Simulation summary

Ti$_{2}$HfSiO$_{8}$ [Pm]
functional: MACE-MPA-0 (machine-learned potential)
E$_{form}$: -3.1 eV/atom

CuGaO2 [R3m]
functional: WC
remark: doubtful: it includes the strain energy of another functional's geometry
E$_{form}$: -1.1 eV/atom

AlGa$_{2}$NSb$_{2}$ [P3m1]
functional: GGA-PBE
E$_{form}$: 0.1 eV/atom

V$_{3}$Sc$_{3}$N$_{8}$ [P$\bar{6}$]
functional: GGA-PBE
E$_{form}$: -1.0 eV/atom

TaBiSn$_{2}$O$_{6}$ [Fm$\bar{3}$m]
functional: GGA-PBEsol
E$_{form}$: -1.6 eV/atom

AlMn$_{2}$Y$_{2}$Sb [Amm2]
functional: GGA-PBEsol
E$_{form}$: -0.3 eV/atom

Cs$_{6}$OCl$_{4}$ [R$\bar{3}$c]
functional: LAK
remark: doubtful: it includes the strain energy of another functional's geometry
E$_{form}$: -2.0 eV/atom

SnHg$_{3}$ [C2/m]
functional: GGA-PBE
remark: doubtful: it includes the strain energy of another functional's geometry
E$_{form}$: 0.0 eV/atom

LaV3O9 [P21/m]
functional: PBE+U
E$_{form}$: -2.7 eV/atom

ordered Sn$_{0.5}$Ge$_{0.25}$Si$_{0.25}$ [Pmm2]
functional: GGA-PBEsol
E$_{form}$: 0.1 eV/atom

Ag$_{2}$ZrBaSb$_{4}$ [P4mm]
functional: GGA-PBEsol
E$_{form}$: -0.4 eV/atom

ZnPb$_{3}$SSe$_{3}$ [R3m]
functional: GGA-PBE
E$_{form}$: -0.5 eV/atom

Ni$_{6}$PdMn [P4/mmm]
functional: MACE-MPA-0 (machine-learned potential)
E$_{form}$: 0.0 eV/atom

GeSb2Te4 [I-4m2]
functional: r²SCAN
E$_{form}$: 0.0 eV/atom
measured: GeSb2Te4 (phase not stated): formation enthalpy = -92 kJ/mol, or -0.136 eV/atom

TiGa$_{2}$SrO$_{6}$ [R32]
functional: SevenNet-l3i5 (machine-learned potential)
E$_{form}$: -2.2 eV/atom

magnesium metasilicate [R32]
functional: PBEsol+D3
remark: doubtful: it includes the strain energy of another functional's geometry
E$_{form}$: -2.8 eV/atom
measured: MgSiO3 (α1): formation enthalpy = -1548.9 kJ/mol (298 K)